* amorphous Al2O3/amorphous SiO2 heterostructure, Al atom (bonded to 4 O at 1.74 to 1.77 Å; 5.4 Å into the amorphous Al2O3 from the interface) in a stack: PBEsol ΔSCF on HSE06 geometries (remark: atoms' shifts narrowly missed their lab check; one small model of the interface; the frozen core made Al's shifts 12% off in test molecules) Al 2p binding energy shift relative to the average inside the amorphous Al2O3 -0.59 eV, ΔEB(Al 2p, initial state) relative to the amorphous Al2O3 interior mean -0.60 eV, final-state (relaxation) component of the Al 2p chemical shift referenced to the mean peak position inside the amorphous Al2O3 0.01 eV